DFT results

formula & space group & system & theory & remark & result \\
\hline
FePd2Ni5 & C2/m & - & SevenNet-0 (machine-learned potential) & - & volume 12.4 Å³/atom \\
Hf$_{3}$MoC$_{2}$Si$_{2}$ & P3m1 & neutral vacancy on the Hf sublattice (site 3 of 3), 32-atom simulation cell & r²SCAN & - & density of states within about 0.4 eV of the Fermi level 0.377 states/eV per atom \\
AgCd$_{2}$AlSe$_{4}$(100) & I$\bar{4}$2m & slab thickness = 9.0 Å & r2SCAN+D3(BJ)-ATM & doubtful: it includes the strain energy of another functional's geometry & surface energy 0.69 J/m2 \\
InGa4As2Sb3 & I-4m2 & (100) surface, 4.3 Å film & HISS & doubtful: it includes the strain energy of another functional's geometry & surface energy 0.47 J/m2 \\
TaVWSi$_{6}$(010) & Fmm2 & slab thickness = 7.9 Å & r2SCAN+D3(BJ)-ATM & doubtful: it includes the strain energy of another functional's geometry & surface energy 2.45 J/m2 \\
MnFe$_{3}$N$_{4}$ & I$\bar{4}$2m & Cr-for-Mn substitution, substituted fraction x = 1/4 & r²SCAN & doubtful: the cells may be in different spin or electronic states, so their differences needn't come from the stated change & lattice constant a 4.253 Å; lattice constant c 8.465 Å; mean distance from the doped site to its 4 nearest neighbours 1.879 Å; change in volume per atom 3.047 % \\
Pt$_{2}$AgTe$_{3}$ & P$\bar{3}$m1 & neutral antisite Te on the Pt sublattice (next to 2 Ag and 4 Te), 36-atom host supercell, chemical potentials taken from the elemental phases & GGA-PBEsol & - & formation energy 1.02 eV \\
NaCuC$_{2}$ & P4/mmm & - & GGA-PBEsol & - & lowest optical phonon at the zone centre (negative if imaginary) 93.42 cm⁻¹ \\
LaRhPdSi2 & I-4m2 & - & r2SCAN+SOC & doubtful: it includes the strain energy of another functional's geometry & formation energy -0.99 eV/atom \\
Sc$_{4}$PtAu$_{2}$Zn(11$\bar{2}$0) & R$\bar{3}$m & slab thickness = 11.7 Å & HSE & - & density of states within about 0.2 eV of the Fermi level 0.520 states/eV per atom \\
Ca$_{2}$CuGe$_{2}$(010) & C2/m & slab thickness = 8.6 Å & SOGGA & - & computed band gap 0.00 eV \\
vanadium(IV) oxide (VO$_{2}$) & I4$_{1}$/amd & - & r²SCAN & - & density of states within about 0.4 eV of the Fermi level 0.485 states/eV per atom; spin polarisation near the Fermi level 99.95 %; largest spin moment on one atom 1.127 μB \\
hafnium digermanide (HfGe$_{2}$) & P3$_{2}$12 & Sc-for-Hf substitution, substituted fraction x = 1/9 & GGA-PBEsol & - & substitution energy 0.10 eV \\
Cs$_{2}$LiSb & Cmcm & P-for-Sb substitution, substituted fraction x = 1/8 & GGA-PBEsol & - & computed widest gap near the Fermi level 0.964 eV; computed gap between filled and empty levels 0.964 eV \\
Ta$_{4}$Nb$_{5}$ & P$\bar{3}$m1 & Pb-for-Ta substitution (next to 8 Nb), substituted fraction x = 1/16 & r²SCAN & - & lattice constant a 4.689 Å; lattice constant c 8.593 Å; mean distance from the doped site to its 8 nearest neighbours 2.936 Å; change in volume per atom 0.921 % \\
potassium vanadium antimonide (KV$_{3}$Sb$_{5}$) & P6/mmm & Si-for-Sb substitution (3-fold site), substituted fraction x = 1/15 & r2SCAN+SOC & - & substitution energy 0.40 eV \\
BeCd$_{3}$S$_{4}$ & P$\bar{4}$3m & Sb-for-S substitution, substituted fraction x = 1/16 & PET-OMat-S (machine-learned potential) & - & substitution energy 2.67 eV \\
Ga$_{3}$AlP$_{3}$Sb & R3m & neutral antisite P on the Ga sublattice (next to 4 P), 32-atom host supercell, chemical potentials taken from the elemental phases & HSE & doubtful: it includes the strain energy of another functional's geometry & formation energy 3.03 eV \\
Y8Sn5Bi & I-4 & neutral H interstitial, 28-atom cell & BLYP & - & density of states within about 0.4 eV of the Fermi level 0.604 states/eV per atom \\
HfV$_{2}$MoO$_{6}$ & R3 & Ti-for-vanadium substitution (site 1 of 2), substituted fraction x = 1/8 & vdW-DF-C09 & doubtful: it includes the strain energy of another functional's geometry & substitution energy -1.10 eV \\
CoRu$_{3}$Cu$_{2}$Al$_{6}$ & I4mm & - & GGA-PBEsol & doubtful: the average over energy may be far from the value at the Fermi level itself, and can even change the other way & density of states within about 0.4 eV of the Fermi level 0.355 states/eV per atom \\
Mn$_{4}$RuCo$_{3}$ & Pmmm & Ir-for-Ru substitution, substituted fraction x = 1/4 & GGA-PBEsol & - & density of states within about 0.4 eV of the Fermi level 0.876 states/eV per atom; spin polarisation near the Fermi level 70.40 %; net spin moment of the cell 60.9 μB; largest spin moment on one atom 2.763 μB \\
orthorhombic caesium permanganate(001) & - & slab thickness = 7.9 Å & HISS+SOC & - & ionization potential 9.02 eV \\
Ti$_{2}$NbRh$_{3}$(110) & P4/mmm & slab thickness = 8.2 Å & HSE & doubtful: it includes the strain energy of another functional's geometry & surface energy 2.10 J/m2 \\